Q: What does r²SCAN give for the complex of an interstitial B atom and a substitutional P_Cu defect in Cu [Fm-3m] (108-site supercell, pair distance 1.86 Å, no shared host neighbors, B coordinated to 5 Cu)?
A: The displacement of P off the lattice site is 0.60 Å.